| crystal | symmetry | case | functional | lowest zone-centre optic mode frequency (negative when imaginary) [1/cm] |
|---|---|---|---|---|
| HgZnTe2 | P3m1 | +3% biaxial (11-20) strain at constant perpendicular cell length | SevenNet-l3i5 (machine-learned potential) | 21.84 |
| Hf4CoAl | I422 | - | HSE06 | -83.61 |
| Ta2SrSi2C | P4/mmm | - | PBEsol | 120.7 |
| 3R-WS2 | R3m | -1.6% uniaxial strain along [1-100] | optB88-vdW | 289.3 |